First-principles data

SiTi [Cmmm] ([001] axis strained uniaxially by -2.4%) was studied in DFT (LDA), where its volume equals 13.8 Å³/atom.
Al₁₂Mo [Im3̄] ([111] axis strained uniaxially by -1%) was studied in DFT (PBEsol), where its volume equals 16.4 Å³/atom.